Calculated properties

Formula, Symmetry, Functional, Result, expt.
Ti3TaMoAl, I4/mmm, OFR2, density of electronic states g(E) within roughly 0.4 eV on either side of the Fermi level 1.228 states/eV per atom, -
dizinc titanate, #227, RS-DDH, calculated min. direct gap 5.739 eV, "optical gap = 3.56 eV (cubic inverse spinel, direct Tauc plot, phase assigned within multiphase powder, diffuse reflectance Tauc plot)"